DFT results

| compound | symmetry | system | functional | one-shot GW band gap [eV] |
|---|---|---|---|---|
| LiInF4 | Pbcn | against: InP | G₀W₀@r²SCAN | 8.90 |
| SrOsO5 | P21/c, No. 14 | - | G₀W₀@r²SCAN | 3.28 |
| rhombohedral YOCl | - | - | G₀W₀@r²SCAN | 6.74 |
| ZnAl2Se3S | R-3m | - | G₀W₀@r²SCAN | 3.09 |